Simulation summary

formula	symmetry	functional	E_f [eV per atom]
tetragonal AlNiFe₂	P4/mmm, #123	DFT (r2SCAN)	-0.26
monoclinic Cu₂PdSr₂	C2/c, #15	DFT (r2SCAN)	-0.21
Y5Sb4Te	I4/mmm	r2SCAN+rVV10	-1.47
monoclinic Pu₂MnK₃S₆	C2/m, #12	r2SCAN+rVV10	-1.70
tetragonal InRh₅Sc₂Ge₂	P4/mbm, #127	DFT (r2SCAN)	-0.82
hexagonal Sn₃PtPdRhLa₃	P-6, #174	DFT (r2SCAN)	-1.06
ZrZnSb2	Amm2	DFT (r2SCAN)	-0.42
Mg3RuAg2In3	P-62m	DFT (r2SCAN)	-0.16
Mg3Ir4Al7	C2/m	DFT (r2SCAN)	-0.66
Rh4AgGa5	P4/mmm	DFT (r2SCAN)	-0.54
hexagonal Sn₂Ga₃RhY₃	P-62m, #189	DFT (r2SCAN)	-0.78
orthorhombic CoCr₃N	Cmcm, #63	DFT (r2SCAN)	-0.11
monoclinic CdKI₂Br	P2₁/m, #11	r2SCAN+rVV10	-1.18
orthorhombic IrRh₂Mo	Ama2, #40	DFT (r2SCAN)	-0.30
triclinic C₇H₆BrN₅	P-1, #2	r2SCAN+rVV10	0.09
monoclinic InPd₆Sr₂Ge	C2/m, #12	DFT (r2SCAN)	-0.60
rhombohedral Ir₁₂YB₆	R-3m, #166	DFT (r2SCAN)	-0.29
monoclinic RhMn₂Se₄	C2/m, #12	DFT (r2SCAN)	-0.68
rhombohedral Ga₂TlLiCl₈	R-3, #148	r2SCAN+rVV10	-1.54
tetragonal Cu₂KP	I4₁/amd, #141	DFT (r2SCAN)	-0.24
cubic IrNi₄Sc	F-43m, #216	DFT (r2SCAN)	-0.31
monoclinic TiCuBi₂O₆	P2₁/c, #14	DFT (r2SCAN)	-1.74
monoclinic PuPaK₂Se₄	P2/m, #10	r2SCAN+rVV10	-1.71
Na2Li2PdO4	C2/m	DFT (r2SCAN)	-1.43